Calculated properties

| Formula | Symmetry | System | Theory | Remark | Result |
|---|---|---|---|---|---|
| Ba2ZrTaO6 | Fm-3m | - | r2SCAN | - | formation energy -3.38 eV/atom |
| ε-FeSi | P213 | Ni substituting for Fe, 1 in 16 | WC | - | net spin moment of the cell 1.929 μB; largest spin moment on one atom 0.302 μB |
| Sc2Pt3Al | R-3m | neutral Al-on-Pt antisite, 24-atom cell | PBEsol | - | density of states within about 0.4 eV of the Fermi level 0.578 states/eV per atom |
| LaAgMo2O8 | I-4 | W substituting for Mo (site 1 of 2), 25% W | HSE06 | - | lattice constant a 5.399 Å; lattice constant c 11.69 Å; mean distance from the doped site to its 4 nearest neighbours 1.778 Å; change in volume per atom 0.228 % |
| ScHf3Al8 | P3m1 | neutral Sc-on-Hf antisite (next to 12 Al, 3 Hf and 1 Sc), 36-atom cell | PBEsol | - | density of states within about 0.4 eV of the Fermi level 0.439 states/eV per atom |
| In2AsSb | P1 | neutral v_Sb (site 2 of 2), pure-element reservoirs, 32-atom supercell | r2SCAN | - | formation energy 2.58 eV |
| NaBaAgSnS4 | I-4 | neutral v_Ba, pure-element reservoirs, 32-atom supercell | revTPSS | doubtful: it includes the strain energy of another functional's geometry | formation energy 5.80 eV |
| Ti2MoPd (110) surface | Fm-3m | d_slab = 6.6 Å | r2SCAN | - | surface energy 2.38 J/m2 |
| YbPb3 (111) surface | Pm-3m | d_slab = 5.6 Å | r²SCAN+SOC | - | work function 3.49 eV |
| SrBa2PbTe4 | P2/m | - | HSEsol | - | calculated band gap 2.55 eV |
| LaNi2O4 | I41/a | neutral La vacancy, 28-atom cell | r²SCAN+rVV10 | - | net spin moment of the cell 7 μB; largest spin moment on one atom 0.710 μB |
| Cs4CrSe2S2 | C2 | - | PBEsol | doubtful | mean electron effective mass 2.09 m_e |
| MgLa2Zn3Al4 | P-4m2 | neutral Mg_Al (site 2 of 3), pure-element reservoirs, 30-atom supercell | HSE06 | doubtful: it includes the strain energy of another functional's geometry | formation energy 0.48 eV |
| Ga2Al3As3Sb2 | I-4m2 | - | PBEsol | - | formation energy -0.22 eV/atom |
| Bi2SSeTe | C2/m | - | rev-vdW-DF2 | - | volume 30.1 Å³/atom |
| MgHg3Zn2S6 | Cm | - | PBEsol | - | calculated widest gap near the Fermi level 0.668 eV; calculated gap between filled and empty levels 0.668 eV |